Calculated properties

r2SCAN meta-GGA predicts that the (110) facet of Sc5Pd9ZnSn4 in I-4, tetragonal has a surface energy of 1.29 J/m².
r2SCAN meta-GGA gives the (103) surface of Nb3Pt3Au2 in P42/n a surface energy of 1.84 J/m².
r²SCAN+rVV10 predicts that the (101) facet of LiAg2VS4 in I-4, tetragonal has a surface energy of 0.42 J/m².
r2SCAN meta-GGA gives the (11-23) surface of Hf2W3Al in P63/mmc a surface energy of 2.82 J/m².
r2SCAN meta-GGA predicts that the (011) surface of Tm3Pd3Ga8 in Immm has a surface energy of 1.35 J/m².
r²SCAN+rVV10 gives the (30-1) surface of Pb6La2HfSn2Te13 in P-1 a surface energy of 0.39 J/m².
r2SCAN meta-GGA predicts that the (011) facet of In14CrGe6S28 in P-1, triclinic has a surface energy of 0.27 J/m².
r2SCAN meta-GGA gives the (100) facet of TaMoSe2S2 in P2/c, monoclinic a surface energy of 0.04 J/m².
r2SCAN meta-GGA predicts that the (210) facet of ordered Hf2IrPdSnSb0.5As0.5 in Pm, monoclinic has a surface energy of 1.27 J/m².
r2SCAN meta-GGA predicts that the (21-30) facet of Ga2O3 in P63/mmc, hexagonal has a surface energy of 1.30 J/m².
r²SCAN+rVV10 predicts that the (0001) facet of Na2Sr4Zn5Si5 in R3m, rhombohedral has a surface energy of 0.27 J/m².
DFT-LDA gives the (110) facet of orthorhombic MgSiN2 (remark: may be polar) a surface energy of 2.49 J/m².
r²SCAN+rVV10 gives the (110) facet of CsRb2CaH5 in Immm, orthorhombic a surface energy of 0.29 J/m².
r2SCAN meta-GGA predicts that the (011) facet of SrMgB2O5 in P21, monoclinic has a surface energy of 0.88 J/m².
r2SCAN meta-GGA predicts that the (100) facet of HgSiSe3 in Pnma, orthorhombic (remark: perhaps lowered by a distortion) has a surface energy of 0.23 J/m².
r²SCAN+rVV10 gives the (10-12) facet of SnGe8 in P-3, trigonal a surface energy of 1.21 J/m².
r²SCAN+rVV10 gives the (110) facet of beta-SeO2 a surface energy of 0.37 J/m².
r2SCAN meta-GGA gives the (20-21) facet of CaNi4B in P6/mmm, hexagonal (spin polarization neglected) a surface energy of 1.94 J/m².
r2SCAN meta-GGA gives the (001) surface of HfHg in P4/mmm a surface energy of 0.54 J/m².
r2SCAN meta-GGA predicts that the (112) surface of Cs3W2Si2N8 in P-4m2 has a surface energy of 0.92 J/m².
r²SCAN+rVV10 predicts that the (100) surface of UO2(SO4) in P-1 has a surface energy of 0.12 J/m².
r2SCAN meta-GGA predicts that the (10-10) facet of Fe2Al5 in P63/mmc, hexagonal has a surface energy of 1.66 J/m².
r2SCAN meta-GGA gives the (011) facet of Al2SnO4 in Ama2, orthorhombic (remark: may be polar) a surface energy of 1.24 J/m².
r2SCAN meta-GGA gives the (011) surface of Cu4GeSiS6 in Pc a surface energy of 0.49 J/m².
r²SCAN+rVV10 predicts that the (010) facet of NaBi3O8 in Cmmm, orthorhombic has a surface energy of 0.63 J/m².
r2SCAN meta-GGA gives the (10-11) facet of Pd4Pb in R-3m, rhombohedral a surface energy of 1.21 J/m².
r2SCAN meta-GGA predicts that the (011) surface of CsMgPO4 in Pnma has a surface energy of 0.69 J/m².
r2SCAN meta-GGA gives the (111) facet of Mg3Si2 in P4/mbm, tetragonal a surface energy of 0.86 J/m².
r2SCAN meta-GGA gives the (001) facet of K2Sc12Ge3P2S10 in C2/m, monoclinic a surface energy of 0.35 J/m².
r²SCAN+U predicts that the (11-1) surface of Ni9Co2O12 in C2/m has a surface energy of 1.87 J/m².
r²SCAN+rVV10 gives the (10-14) facet of RbBa2Ca2H9 in R-3m, rhombohedral a surface energy of 0.52 J/m².
DFT (PBEsol) predicts that the (010) surface of ThTaN3 in Pmn21 has a surface energy of 1.48 J/m².